## B7As3Sb4 (R3), under biaxial strain of -3.6% in the (0001) plane
HSE06 results
remark: doubtful: two programs disagree under PBEsol
energy relative to the unstrained cell: 45.53 meV/atom

## KBaBi (P-62m)
PBEsol results
lowest optical phonon at the zone centre (negative if imaginary): 37.40 cm⁻¹

## Lu3SbO3 (C2/m)
SevenNet-l3i5 (machine-learned potential) results
energy of formation: -2.88 eV per atom

## Pb2HfTiO6 (Fm-3m)
LDA results
volume: 12.6 Å³ per atom